formula; case; method; remark; site-averaged gadolinium effective coordination number; mean Gd bond distance [Å]; mean Gd Bader charge [e]; minimum distance between gadolinium atoms [Å]; nearest oxygen vacancy–gadolinium distance [Å]; average change in host bond vectors far from the dopant sites [Å]
freestanding (101)-oriented tetragonal ZrO2 (P42/nmc) thin film with a thickness of 6 cation layers; indices referred to a 3.6 × 3.6 × 5.2 Å cell, clean surfaces, 2 Gd substituting for Zr and 1 O vacancy per 45 Å² surface cell, dopants in the top cation layer; r2SCAN+rVV10; not checked against measurements; 6.6; 2.359; 2.14; 3.54; 4.05; 0.04